| formula | system | functional | remark | result |
|---|---|---|---|---|
| low-quartz SiO2 (0001) surface covered with geminal silanols at 9.7 OH groups per nm² | etch step (*O)SiF3 + CH3F(g) → *OCH3 + SiF4(g) (CH3F breaking the last Si-O back bond; once the site has reacted with 1 HF), simulation box with 1.44 nm² in-plane area | RPBE//r2SCAN+rVV10 | r2SCAN+rVV10 missed its lab check on barriers; other bonds change too | energy barrier from the adsorbed reactants to the transition state 4.65 eV; TS energy relative to isolated reactants 4.61 eV; reverse activation energy relative to the adsorbed products 4.57 eV |
| β-Si3N4(0001) (NH2: 6.0 nm⁻², NH: 6.0 nm⁻²) | etch step (*N)2(*NH)Si(CH3) + HCl(g) → (*N)2(*NH)SiCl + CH4(g) (HCl replacing CH3), simulation box with 1.50 nm² in-plane area | HSE06-D3(BJ)//r2SCAN+rVV10 with a ωB97M-V cluster correction | r2SCAN+rVV10 missed its lab check on barriers; a higher saddle may lie on the way; a proton is already shared or passed in the adsorbed state; the saddle may be that of another motion | energy barrier from the adsorbed reactants to the transition state 2.03 eV; effective barrier (largest energy rise from an earlier to a later state along the pathway, including desorption) 2.03 eV |